First-principles data

amorphous indium zinc oxide with an atomic In:Zn ratio of 1:1, O atom (of those within 4 Å) whose 1s level changes most at an O vacancy (charge +2)
functional: LAK with a full core hole on r2SCAN geometries
remark: such values missed their lab check; a learned potential made the glass; some sites aren't minima in HSE06; some sites include a lasting rearrangement of the glass
E_centroid (O K-edge XAS, 528–548 eV, 1 eV broadening, calibrated to expt. ZnO peak, avg. of the 9 sites bonded to 2 In + 2 Zn): 538.24 eV
normalized first moment of the O K-edge absorption spectrum over 528–548 eV (1 eV broadening, calibrated to the measured ZnO peak, 4-site average for O bound to 3 In): 538.17 eV
E_centroid (O K-edge XAS, 528–548 eV, 1 eV broadening, calibrated to expt. ZnO peak, avg. of the 8 sites bonded to 3 In + 1 Zn): 538.11 eV
E_centroid (O K-edge XAS, 528–548 eV, 1 eV broadening, calibrated to expt. ZnO peak, avg. of the 6 sites bonded to 1 In + 3 Zn): 538.51 eV
site-averaged O K-edge onset shift ΔE_onset (32 sites, relative to the same atom in the defect-free cell): -0.24 eV
defect-induced shift of the O K-edge XAS onset for the same atom (lowest of 32 sites): -1.30 eV